Calculated properties

## reaction HfCp(NH)Cl* → HfCpNCl* + H* on Hf/N-terminated HfN(100)
rev-vdW-DF2 results
remark: this method missed its lab check; the barrier may be too low, as DFT didn't follow the whole path
activation barrier relative to the adsorbed reactant: 1.53 eV

## H-transfer step from adsorbed CH<sub>2</sub>CHCHC to the Ir(100) surface, CH<sub>2</sub>CHCHC* → CHCHCHC* + H*
rev-vdW-DF2 results
remark: this method missed its lab check
activation barrier relative to the adsorbed reactant: 0.23 eV

## reaction MoH2(EtCp)2* → MoH2(EtCp)* + (EtCp)* on Mo(110) precovered with 9.1 O per nm², surface cell area 1.75 nm²
rev-vdW-DF2 results
remark: this method missed its lab check on clean surfaces' barriers; an adsorbate's ring lies on the surface, and has nearly left its metal
activation barrier relative to the adsorbed reactant: 0.21 eV

## decomposition of surface-bound CH<sub>3</sub>CH<sub>2</sub>OH to surface-bound CH<sub>3</sub>CH<sub>2</sub>O and H on Ru(0001) with 4.9 coadsorbed C<sub>2</sub>H<sub>5</sub> per nm², surface cell area 1.02 nm²
RPBE//rev-vdW-DF2 results
remark: the layer has a lower arrangement that the search missed; the layer rearranges into a lower form than its reference; the search may have missed a lower arrangement of the layer; the reactant is unbound in this method, so this means little
activation barrier relative to the adsorbed reactant: 0.61 eV